First-principles data

According to optB88-vdW//rev-vdW-DF2, N₂O(a) → NO(a) + N(a) on Ru(0001) precovered with 0.6 p-cymene/nm² (1.59 nm² cell, cymene: p-cymene) (remark: the same calculation in rev-vdW-DF2 missed its lab check on clean surfaces' barriers; the clean surface's value is doubtful; the clean surface's cell may differ in width) has a transition-state energy relative to that on the clean surface, both referenced to the gas phase of -0.08 eV. At the r2SCAN+rVV10//rev-vdW-DF2 level, the reaction SiHCl3* → SiCl3* + H* on Si-terminated Mo3Si(110) precovered with 11.8 N per nm² (1.35 nm² cell) (remark: the same calculation in rev-vdW-DF2 missed its lab check on clean surfaces' barriers; the layer has a lower arrangement that the search missed; the surface itself rearranges; counts from the reactant's rearranged layer; may include a further rebuilding of the surface; it binds differently on the clean surface; the clean surface's value is doubtful) shows a transition-state energy relative to that on the clean surface, both referenced to the gas phase of 0.56 eV. At the r2SCAN+rVV10//rev-vdW-DF2 level, the reaction Ir(acac)3* + O* → Ir(CH3C(O)CC(CH3)O)(acac)2* + OH* on Ir(211) precovered with 5.5 O per nm² (1.82 nm² cell, acac: acetylacetonate) (remark: the same calculation in rev-vdW-DF2 missed its lab check on clean surfaces' barriers; the layer rearranges into a higher form than its reference, and a lower one may exist; the search may have missed a lower arrangement of the layer; the clean surface's cell may differ in width) shows a transition-state energy relative to that on the clean surface, both referenced to the gas phase of 1.95 eV. According to r2SCAN+rVV10//rev-vdW-DF2, the conversion of Rh(acac)(CO)₂* to co-adsorbed Rh(CO)₂* and acac* on Rh(211) covered beforehand with 7.3 CO per nm² (1.78 nm² cell, acac: acetylacetonate) (remark: the same calculation in rev-vdW-DF2 missed its lab check on clean surfaces' barriers; the slab's lower magnetic state isn't used; it binds differently on the clean surface) has a transition-state energy relative to that on the clean surface, both referenced to the gas phase of 2.12 eV. According to RPBE//rev-vdW-DF2, the reaction Si3H8* → SiH3SiHSiH3* + H* on Co/Si-terminated CoSi(100) precovered with 2.6 acac per nm² (1.56 nm² cell, acac: acetylacetonate) (remark: the clean surface's cell may differ in width; the clean surface's value is doubtful) has a transition-state energy relative to that on the clean surface, both referenced to the gas phase of 1.76 eV. According to optB88-vdW//rev-vdW-DF2, the reaction Ni(iPr-amd)2* → Ni(iPr-amd)* + iPr-amd* on Al/Ni-terminated NiAl(110) precovered with 8.5 H per nm² (1.64 nm² cell, iPr-amd: N,N'-diisopropylacetamidinate) (remark: the same calculation in rev-vdW-DF2 missed its lab check on clean surfaces' barriers; the barrier may be far too high, as the path may not begin at the reactant's lowest pose; the surface itself rearranges; the clean surface was searched harder than the layer; DFT didn't follow the whole path; it binds differently on the clean surface) has a transition-state energy relative to that on the clean surface, both referenced to the gas phase of 0.77 eV. At the r2SCAN+rVV10//rev-vdW-DF2 level, the conversion of surface-bound H₂O to surface-bound OH and one H adatom on Mo(110) with acac preadsorbed at an areal density of 2.3 nm⁻² (1.75 nm² cell, acac: acetylacetonate) (remark: the same calculation in rev-vdW-DF2 missed its lab check on clean surfaces' barriers; the layer has a lower arrangement that the search missed; the barrier may be too high, as the path starts above the reactants' lowest state; the clean surface's cell may differ in width) shows a transition-state energy relative to that on the clean surface, both referenced to the gas phase of 0.07 eV. At the r2SCAN+rVV10//rev-vdW-DF2 level, the reaction Ru(Me-amd)2(CO)2* → Ru(Me-amd)(CO)2* + Me-amd* on Al-terminated RuAl(100) precovered with 2.5 CH3 per nm² (1.61 nm² cell, Me-amd: N,N'-dimethylacetamidinate) (remark: the same calculation in rev-vdW-DF2 missed its lab check on clean surfaces' barriers; the barrier may be far too high, as the path may not begin at the reactant's lowest pose; the clean surface was searched harder than the layer; DFT didn't follow the whole path; the clean surface's value is doubtful; it binds differently on the clean surface) shows a transition-state energy relative to that on the clean surface, both referenced to the gas phase of -0.77 eV.